DFT results

Crystal  System  Theory  Remark  Harm. freq. [cm^-1]
α-cristobalite SiO2(101) with 4.9 single silanols per nm²  band of the B-O stretch of O bonded to B and Si (mixed with the symmetric B-O stretch of OH bonded to B; one mode per cell) at the reacting site before the step B-O-H* + HfCl4 → B-O-HfCl3* + HCl (earlier: BCl3 binds at O-H and loses Cl as HCl, then H2O replaces the grafted group's Cl with OH, releasing HCl (twice)), 1.6 nm² cell  rev-vdW-DF2  such values missed their lab check in r2SCAN+rVV10  1398